| Formula | System | Functional | Remark | Vertical luminescence energy for valence-band hole capture, initial defect charge +2 [eV] |
|---|---|---|---|---|
| m-HfO2 | pair made of a C substitutional on O and H at an interstitial site, O site in a shell of 3 Hf, mean radius 2.08 Å, charge states +3 and +2 with net moments of 0 μB and 1 μB respectively, the +3 state being metastable | HSE06 | it has rearranged away from the named sites; one charge is never the lowest (negative U); the host also self-traps holes; such energies were too low in their lab check | 0.30 |